Zn-Mo co-doped wurtzite GaN with 6.25% Zn and 2.08% Mo on the cation sites, stress-free, one quasi-random Ga44Zn3MoN48 cell, single domain
functional: HSE06 hybrid DFT
remark: the same calculation in r2SCAN+rVV10 missed its lab check
piezoelectric coefficient d33: 2.6 pm/V
piezoelectric coefficient d31: -1.4 pm/V
piezoelectric coefficient d15: -2.8 pm/V
substrate-clamped piezoelectric response d33,f along c: 1.86 pm/V

amorphous SiBCN with 8% H (modelled as Si28B24N54C8H10), reaction Si-C + HF → Si-F + H-C of one molecule with one Si-C bond, at one 1.77 Å bond picked for a low product, with the attacked Si bonded to 2 N and 1 C, and the leaving C to 1 B and 2 Si at angles of 110° and 117° to the bond, in the product
functional: r²SCAN+rVV10
remark: the glass is a bond-switching model; other bonds change too; the molecule splits at another bond first; the attacked bond doesn't fully break
q_Bader(attacked Si): 3.05 e
atoms-in-molecules (AIM) net charge of the leaving carbon: -2.08 e
atoms-in-molecules (AIM) net charge of the molecule's fluorine: -0.87 e
Bader charge on the transferred H atom: 0.05 e

Pca2₁ HfO2 with 9.38% Pb on cation sites, compensated by vacancies on 4.69% of O sites, stress-free, one quasi-random Hf29Pb3O61 cell, uniform polarization reversal with the polar and spacer layers swapping roles
functional: DFT-LDA
remark: not checked against measurements
ferroelectric switching barrier: 59.2 meV per formula unit
relative energy of the reversed state (initial state = 0, dopants not redistributed): 51.2 meV per formula unit
spontaneous polarisation along c, taken as half the switched charge: 44.4 μC/cm²

monoclinic Hf0.5Zr0.5O2 (P21/c) alloyed with Y and W at 12.5% and 6.25% of the metal sites, respectively, stress-free, one quasi-random Hf13Zr13Y4W2O64 cell
functional: r²SCAN+rVV10
remark: not checked against measurements
Hill average of the bulk modulus, K_H: 158 GPa
modulus of rigidity (Hill average): 90 GPa

alpha-quartz SiO2 (P3221), Al on Si's site next to Al on Si's site, charge -1, spin 1/2, about C1 symmetry, nucleus: Al with 4 O at 1.70 to 1.81 Å, part of the defect, 1.81 Å from the atom with the most spin
functional: DD-PBE0 on HSE06 geometries
remark: the isotropic part lacks core polarization
isotropic ²⁷Al HFCC: -27.2 MHz
axial part b of the aluminum-27 hyperfine interaction (A∥ = A_iso + 2b): 1.23 MHz

amorphous In-Ga-Zn oxide (In:Ga:Zn = 4:2:3), O atom (bonded to 3 In and 1 Zn; 3.29 Å from the defect) at an O vacancy (charge 0; the missing O was bonded to 3 In and 1 Zn; nearest metals Zn at 1.8 Å, In at 2.1 Å, In at 2.6 Å, In at 2.7 Å and Ga at 3.1 Å)
functional: r2SCAN meta-GGA
remark: such values missed their lab check; a learned potential made the glass
¹⁷O quadrupole coupling constant (C_Q): -2.45 MHz
EFG tensor asymmetry: 0.87

monoclinic (P21/c) ZrO2 with La on 12.5% of the cation sites, Ce on 6.25% of the cation sites and compensating vacancies on 3.12% of the O sites, stress-free, one quasi-random Zr26La4Ce2O62 cell
functional: HSE06 on r²SCAN+rVV10 geometries
remark: not checked against measurements
computed electronic band gap (counting any defect levels): 3.80 eV

clean Mo(110), reaction Ru(dmbd)(CO)3 → Ru(dmbd)(CO)2* + CO* (Ru(dmbd)(CO)3 = tricarbonyl(2,3-dimethylbutadiene)ruthenium), 1.12 nm² cell
functional: optB88-vdW//r²SCAN+rVV10
remark: r2SCAN+rVV10 missed its lab check on barriers; a lower path may exist
activation barrier from the adsorbed state: 0.39 eV
transition-state energy referenced to the reactants at infinite separation: -4.44 eV

fcc Cu(111) / one sheet of h-BN / fcc Cu(111) junction, listed from the bottom up, strained by up to 0.3%, close-packed rows parallel, the two leads twinned, taking the sheet's zigzag rows
functional: r²SCAN + Landauer transport
remark: this method missed its lab check on sharp joins of pure metals; an idealized interface
RA product: 11.7 fΩ m²
average probability of electron reflection: 92.9 %
area-normalized Landauer conductance: 0.07960 ×10¹⁵ S/m²

4H-silicon carbide (P63mc), B atom occupying a Si lattice site, 4H polytype, charge 0, spin 1/2, on the hexagonal site of Si, about Cs symmetry, nucleus: C with 1 B at 1.66 Å and 3 Si at 1.90 to 1.92 Å, 3.14 Å from the atom with the most spin
functional: DD-PBE0 on HSE06 geometries
isotropic HFCC for ¹³C: 6.74 MHz
anisotropic ¹³C HFC A_aniso (A∥ = A_iso + 2A_aniso): 3.88 MHz
net spin within the atom's Voronoi cell: 0.034 electrons

am-InGaZnO4, Ga atom (bonded to 4 O; 3.95 Å from the defect) at interstitial H (charge +1; as a hydroxyl; nearest metals Ga at 2.5 Å, Ga at 2.6 Å, In at 2.6 Å, Ga at 2.9 Å and Zn at 3.1 Å)
functional: r2SCAN meta-GGA
remark: such values missed their lab check; a learned potential made the glass
⁷¹Ga C_Q: 22.8 MHz
EFG tensor asymmetry: 0.36

titanium disilicide (TiSi2) (Fddd), free-standing (111) slab, 0.87 nm thick,, with a the shortest axis and c the longest, 14 atomic layers, both faces Si-terminated and cut 0.28 Å above the next Si layer, 300 K, current along [1-10]
functional: PBEsol on rescaled r²SCAN geometries
remark: not checked against measurements; partly reconstructed from the ideal cut
ballistic conductance divided by width (G_b/W): 5.21 G₀/nm
Sharvin conductance per unit cross section G_Sh/A: 0.467 ×10¹⁵ S/m²
Sharvin conductance per unit area relative to the bulk value: 0.749
bulk-normalized conductivity (CRTA, same τ as bulk): 0.394

the (21-31) twin boundary in hcp Re
functional: RPBE
remark: not checked against measurements
W_sep: 4.68 J/m²

gaseous SiMe2(OEt)⁺, singlet, cation of: ethoxodimethylsilicon
functional: ωB97X-D3(BJ)
stockholder (Hirshfeld) charge on Si: 0.73 e
Hirshfeld charge per methyl ligand: 0.11 e
ethoxide ligand charge (Hirshfeld): 0.07 e

m-hafnia, Ni atom occupying a Hf lattice site, charge -2, spin 1, about C1 symmetry, nucleus: O with 3 Hf at 2.10 to 2.19 Å and 1 Ni at 2.20 Å, 2.2 Å from the atom with the most spin
functional: HSE06 hybrid DFT
a_iso(¹⁷O): -15.3 MHz
b(¹⁷O) in A∥ = a + 2b: -3.00 MHz
¹⁷O C_Q: -1.10 MHz
asymmetry parameter of the electric-field-gradient (EFG) tensor: 0.35
net spin within the atom's Voronoi cell: 0.027 electrons
l = 0 projected spin population in the atom's PAW sphere: 0.004 electrons

c-boron nitride, Si interstitial
functional: r2SCAN meta-GGA
remark: may be far off, from a poor partition
Q_Bader(Si), q = +4: 3.24 e